ordered Zr0.5Hf0.5Si (space group Pmmm), on the lattice of ZrTiSi2 by revPBE => DOS within ~0.2 eV of E_F 0.401 states/eV per atom, average Fermi velocity 5.457 10⁵ m/s
monoclinic AlNbO4 (space group C2/m), +5.4% shear strain between [001] and [010] by PBEsol (remark: doubtful) => conduction-band effective mass 1.31 mₑ